Computed values

| Formula | Space group | System | Functional | Remark | Result |
|---|---|---|---|---|---|
| intermetallic Mn$_2$FeCo | Pmm2, no. 25 | uniaxial [001] strain of +1% | r2SCAN meta-GGA | doubtful | density of states within about 0.2 eV of the Fermi energy 1.094 states/eV per atom; avg. Fermi velocity v$_F$ 2.821 10⁵ m/s |
| indium aluminum phosphide (InAl$_2$P$_3$) | P3m1, no. 156 | - | PBE+D3(BJ) | - | calculated VBM–CBM gap 1.26 eV |